Computed values

According to PBEsol, Mg replacing Hf (MgHf) in Hf2S [P6_3/mmc] (sublattice concentration 1/16) has a substitution energy of 0.8 eV.
According to r2SCAN, Sn replacing P (SnP) in Ag2SrLi2P2 [R-3m] (sublattice concentration 1/8) has a substitution energy of 1.5 eV.
At the SevenNet-0 (machine-learned potential) level, As substituting for Bi in Ca4BiTe2Br [I4/mmm] (1 in 5) shows a substitution energy of -1.2 eV.
At the LDA level, C replacing N (CN) (site 2 of 8) in InScN2 [R3m] (sublattice concentration 1/24) (remark: doubtful: it includes the strain energy of another functional's geometry) shows a substitution energy of 4.8 eV.
At the r2SCAN+SOC level, Sn replacing Ti (SnTi) (site 4 of 4) in Ti5Zr2HfN4 [Pmm2] (sublattice concentration 1/15) shows a substitution energy of 3.5 eV.
According to r2SCAN-L, In replacing Ti (InTi) (5-fold site) in Ti2HfGeO8 [Cm] (sublattice concentration 1/6) (remark: doubtful: it includes the strain energy of another functional's geometry) has a substitution energy of 6.2 eV.
According to r2SCAN, Co replacing Ir (CoIr) in IrMnHf2 [P4/mmm] (sublattice concentration 1/8) has a substitution energy of 1.2 eV.
According to MS-B86bl, Bi substituting for Te in YAsTe [Pnma] (1 in 8) (remark: doubtful: it includes the strain energy of another functional's geometry) has a substitution energy of 1.7 eV.